First-principles data

* NiSb2F8 [C2/c], (110) surface, ending in 2 F over Sb, from the bulk band edges: hybrid DFT (HSE06) ionization energy 9.30 eV
* La5Si3O13 [P63/m, No. 176], (10-11) surface, terminated by half a plane of O over La, O, half a plane of O and LaSiO, from the bulk band edges: hybrid DFT (HSE06) ionization energy 2.86 eV
* Al4InAgSe8 [C2, No. 5], (100) surface, terminated by Se over AlSe and AgInAl2Se4, from the bulk band edges: hybrid DFT (HSE06) ionization energy 6.46 eV
* Ga2SnO4 [Ama2], (100) surface, ending in O over Ga, from the bulk band edges: hybrid DFT (HSE06) ionization energy 6.97 eV
* RbNiCl3 [P63/mmc], (11-20) surface, ending in Cl over RbNiCl, from the bulk band edges: hybrid DFT (HSE06) ionization energy 7.81 eV
* lanthanum chromate(V) [P21/c, No. 14], (011) surface, terminated by O over O and LaCr, from the bulk band edges: hybrid DFT (HSE06) ionization energy 6.61 eV
* Na4P4O8N4H4·2H2O [C2/c, No. 15], (11-1) surface, terminated by H (out of PONH3) over OH (out of NaO2NH2), H (out of NaO2H), O, NaO2 (out of NaO2H), NaONH (out of NaO2NH2), PH, Na, PONH2 (out of PONH3) and NaPO, from the bulk band edges: DFT (r2SCAN) ionization energy 6.03 eV
* ordered Mg0.2Hg0.8Te [I-4m2, No. 119], (001) surface, terminated by half a plane of Hg over Te, Hg, Te and Mg, from the bulk band edges: hybrid DFT (HSE06) ionization energy 5.17 eV
* Hg2CdS3 [Cmc21], (110) surface, ending in HgCdS2 over Hg2S2, from the bulk band edges: hybrid DFT (HSE06) ionization energy 6.11 eV
* YAG (yttrium aluminium garnet) [Ia-3d, No. 230], (110) surface, terminated by half a plane of Al over O, from the bulk band edges: hybrid DFT (HSE06) ionization energy 7.89 eV
* SnTe2S6 [C2/m], (40-1) surface, ending in S over Te, from the bulk band edges: r²SCAN+rVV10 ionization energy 5.80 eV
* LuCu2O4 [C2/c], (110) surface, ending in half a plane of Cu over LuO, from the bulk band edges: DFT (r2SCAN) ionization energy 5.68 eV
* RuFeO4 [P21/c, No. 14], (001) surface, terminated by O over O and FeRu, from the bulk band edges: hybrid DFT (HSE06) ionization energy 7.15 eV
* potassium heptafluoroprotactinate(V) [C2/c, No. 15], (001) surface, terminated by half a plane of F over half a plane of F and F, from the bulk band edges: hybrid DFT (HSE06) ionization energy 10.66 eV
* ordered Cd0.25Zn0.75Se [P-4m2, No. 115], (001) surface, terminated by half a plane of Zn over Se, Zn, Se and Cd, from the bulk band edges: hybrid DFT (HSE06) ionization energy 6.00 eV
* ZrSr6O8 [Fm-3m, No. 225], (100) surface, terminated by Sr2ZrO4 over O, from the bulk band edges: hybrid DFT (HSE06) ionization energy 5.26 eV
* chalcopyrite zinc tin diarsenide [I-42d, No. 122], (001) surface, terminated by half a plane of As over ZnSn, from the bulk band edges: hybrid DFT (HSE06) ionization energy 5.23 eV
* CrRbI3 [C2/c, No. 15], (001) surface, terminated by I over Cr, from the bulk band edges: hybrid DFT (HSE06) ionization energy 6.52 eV
* titanite-type CaSi2O5, (100) surface, terminated by O over O and CaSi2O, from the bulk band edges: hybrid DFT (HSE06) ionization energy 7.80 eV
* InHg2AgS4 [I-42m, No. 121], (110) surface, terminated by half a plane of Hg2S2 over AgInS2, from the bulk band edges: r²SCAN+rVV10 ionization energy 5.97 eV
* C8H9CoNO6 [P-1, No. 2], (010) surface, terminated by N over H, from the bulk band edges: r²SCAN+rVV10 ionization energy 5.54 eV
* ordered Ga0.75Al0.25P [I-42m, No. 121], (110) surface, terminated by GaAlP2 over Ga2P2, from the bulk band edges: hybrid DFT (HSE06) ionization energy 5.84 eV
* LaTaO4 [Cmc21], (100) surface, ending in LaTaO4 over LaTaO4, from the bulk band edges: DFT (r2SCAN) ionization energy 6.13 eV
* C26H22Bi2Br6S4 [P-1, No. 2], (010) surface, terminated by Br (out of C2Br) over 2 Br, H, H, C, Bi, Bi, H, H and CHS, from the bulk band edges: r²SCAN+rVV10 ionization energy 5.75 eV
* InYSr2S5 [Cmc21, No. 36], (100) surface, terminated by half a plane of InYSr2S5 over InYSr2S5, from the bulk band edges: hybrid DFT (HSE06) ionization energy 5.71 eV
* SnBe2GeP4 [I-4, No. 82], (101) surface, terminated by half a plane of P over Be, from the bulk band edges: hybrid DFT (HSE06) ionization energy 5.18 eV
* SnO5S [C2/c, No. 15], (110) surface, terminated by O over OS, from the bulk band edges: hybrid DFT (HSE06) ionization energy 10.82 eV
* Li2BH6N [R-3, No. 148], (02-21) surface, terminated by H over 2 H, from the bulk band edges: DFT (r2SCAN) ionization energy 6.16 eV
* Co2K6O7 [P21/c, No. 14], (10-2) surface, terminated by O over K, from the bulk band edges: hybrid DFT (HSE06) ionization energy 4.66 eV
* Ruddlesden–Popper Zr2Ba3O7, (001) surface, terminated by O over Ba, from the bulk band edges: hybrid DFT (HSE06) ionization energy 4.69 eV
* LaSr2SbO6 [P21/c, No. 14], (010) surface, terminated by O over O and SrO, from the bulk band edges: DFT (r2SCAN) ionization energy 5.96 eV
* SnCrGaO6 [P42nm, No. 102], (101) surface, terminated by O over GaO, from the bulk band edges: hybrid DFT (HSE06) ionization energy 7.46 eV